DFT results

Ti4NbAl5 in Cm, Cd substituting for Al (next to 6 Al, 2 Nb and 4 Ti), 1 in 15; HSE06; substitution energy E_sub 1.02 eV
fct CoPt, Sb incorporated on the Co sublattice (Sb_Co), 1/16 substitution; N12 (remark: doubtful: it includes the strain energy of another functional's geometry); substitution energy E_sub -0.46 eV
BiSb5S2Te7 in P1, Sn substituting for Sb (site 2 of 5), 1 in 10; optB88-vdW (remark: doubtful: it includes the strain energy of another functional's geometry); substitution energy E_sub -0.18 eV
MgAg2GeO4 in I-4, Au substituting for Mg, 1 in 4; PBEsol; substitution energy E_sub 6.47 eV